{"formula": "K3RuO5", "sg": "P63mc", "xc": "r2SCAN", "highest magnetic moment on any atom [Bohr magnetons]": 0.91, "net magnetization [T]": 0.00}
{"formula": "NdAuSn", "sg": "F-43m", "xc": "PBE", "remark": "4f levels left out", "theoretical band gap [eV]": 0.13}
{"formula": "ZrI2", "sg": "R-3", "xc": "r²SCAN+rVV10", "net spin moment [μB/atom]": 0.11}
{"formula": "FeNiP", "sg": "P-62m", "xc": "r2SCAN", "highest magnetic moment on any atom [Bohr magnetons]": 2.65, "magnitude of the spin polarisation P at the Fermi energy [%]": 8}
{"formula": "SrCaMn2O6", "sg": "Pmn21", "xc": "r2SCAN", "highest magnetic moment on any atom [Bohr magnetons]": 2.40, "net magnetization [T]": 0.00, "energy of the lowest non-ferromagnetic order relative to the ferromagnetic state [meV per magnetic atom]": -60}
{"formula": "Mn5Sb3O16", "sg": "P-1", "xc": "r²SCAN+rVV10", "highest magnetic moment on any atom [Bohr magnetons]": 3.26, "net magnetization [T]": 0.83, "magnitude of the spin polarisation P at the Fermi energy [%]": 100, "energy of the lowest non-ferromagnetic order relative to the ferromagnetic state [meV per magnetic atom]": 14}
{"formula": "Ta6Fe2Ni", "sg": "I4/mcm", "xc": "r2SCAN", "E_f [eV/atom]": -0.08}
{"formula": "Li3EuAg2", "sg": "P6/mmm", "xc": "r2SCAN", "V/N [Å³/atom]": 21.0}
{"formula": "Sr2ZnO2Cl2", "sg": "I4/mmm", "xc": "an optimally tuned hybrid (PBE-based)", "tuned SR EXX fraction [%]": 24.5, "position variance ⟨r²⟩ − ⟨r⟩² of the tuning Wannier function [Å²]": 1.28}
{"formula": "RhIrSi2", "sg": "P21/m", "case": "treated as non-magnetic", "xc": "r2SCAN", "V/N [Å³/atom]": 13.9}
{"formula": "BiCuOSe", "sg": "P4/nmm", "xc": "r²SCAN+rVV10", "theoretical smallest direct band-gap energy Eg,dir [eV]": 0.70}
{"formula": "TiS", "sg": "P-6m2", "xc": "PBE", "K0 [GPa]": 141}
{"formula": "LaYNi2O6", "sg": "P21", "xc": "r2SCAN", "E_f [eV/atom]": -2.49}
{"formula": "BeZrO2S", "sg": "C2221", "xc": "PBE", "shear modulus G [GPa]": 97, "modulus of elasticity [GPa]": 246}
{"formula": "ScZnAl", "sg": "R-3m", "xc": "PBE", "V/N [Å³/atom]": 17.6}
{"formula": "NiSe6I2", "sg": "P-1", "case": "gap: HSE06, wavelength: 589, thickness: 500", "xc": "r²SCAN+rVV10 with independent particles and HSE06's gap, at long wavelengths", "long-wavelength refractive index (IPA)": 2.93, "IPA birefringence Δn(0) in the static limit": 0.516}
{"formula": "RbLa3O5", "sg": "R3m", "xc": "r2SCAN", "net spin moment [μB/atom]": 0.00}
{"formula": "LiAlSiS4", "sg": "I-4", "xc": "HSE06", "theoretical band gap [eV]": 4.23}
{"formula": "GaTaO4", "sg": "I41/a", "xc": "r2SCAN", "V/N [Å³/atom]": 10.0}
{"formula": "FeRh8", "sg": "I4/mmm", "xc": "r2SCAN", "net spin moment [μB/atom]": 0.20}
{"formula": "KCo3O6", "sg": "C2", "xc": "r²SCAN+U", "calculated density [g/cc]": 3.98}
{"formula": "CsPbBiBr6", "sg": "P312", "xc": "r2SCAN", "ε_elec from r2SCAN": 3.50}
{"formula": "VSO4", "sg": "Cmcm", "xc": "r²SCAN+U", "highest magnetic moment on any atom [Bohr magnetons]": 2.27, "net magnetization [T]": 0.00, "energy of the lowest non-ferromagnetic order relative to the ferromagnetic state [meV per magnetic atom]": -31.1}
{"formula": "L21 Co2MnGa", "xc": "r2SCAN", "K0 [GPa]": 194}